Li2VS2 in P-3m1 by r2SCAN+rVV10 -> net spin moment 0.0 μB per atom
SrAg2SiS4 in I-42m, face: (0 0 1) by r2SCAN+rVV10 -> average surface energy γ_avg of the Wulff particle 0.53 J/m2, percentage area of the main crystallographic form in the equilibrium habit 50 %, Wulff shape flatness 1, elongation of the Wulff shape 1.12, sphericity of the equilibrium crystal shape 0.90, formation energy of a 5 nm nanoparticle -0.927 eV/atom
Ba7Ta6O21 in P63/mmc by r2SCAN+rVV10 -> shear modulus μ 69 GPa, Young's modulus 176 GPa
ordered RbIn3W0.5Mo11.5Se5S7 in Pm by r2SCAN+rVV10 -> formation energy -0.6 eV/atom